Computed values

formula, case, theory, remark, result
(0001)-oriented α-Al2O3 with its surface hydroxylated to 15.3 bridging OH per nm², "C atom (in C4H10AlO; bonded to 3 H and Al) of the adsorbed product of the step O-H* + AlMe2(OiPr) → O-AlMe(OiPr)* + CH4, coverage 0.73 per nm²", r²SCAN on r²SCAN+rVV10 geometries, the product may have lower forms, "ground-state QTAIM charge of C -0.65 e; C Bader charge (core-hole state, incl. hole charge) -1.33 e; extra electrons in the adsorbate's Bader volumes with the core hole relative to the ground state (overestimate of charge transfer) 0.10"
elementary step Si2H6_ad → 2 SiH3_ad on Rh(111) with a Cl precoverage of 4.0 × 10¹⁴ atoms/cm², 1.01 nm² cell, harmonic transition-state theory on RPBE//rev-vdW-DF2, "it may split as it lands; the path may rise further; only an estimate, as no saddle converged; further bonds break past the saddle; the reactant is unbound in this method, so this means little", base-10 logarithm of the forward reaction rate constant in s⁻¹ at 200 °C 10.6; base-10 logarithm of the forward reaction rate constant in s⁻¹ at 300 °C 10.8; base-10 logarithm of the forward reaction rate constant in s⁻¹ at 400 °C 10.9